DFT results

* Cd3Mg2S4Se in Imm2, No. 44: MS1 (remark: doubtful: it includes the strain energy of another functional's geometry) formation energy -0.99 eV per atom
* hexagonal BaBr2 in P-62m, +3% uniaxial strain along [1-100], other dimensions held: GW (G₀W₀@r2SCAN) theoretical band gap 6.06 eV
* SrGaTaO5 in C2/c: PBEsol (remark: without LO-TO splitting) highest zone-center phonon frequency 897 cm⁻¹
* C6V5Zr in P4/mmm, No. 123: r2SCAN volume 9.7 Å³ per atom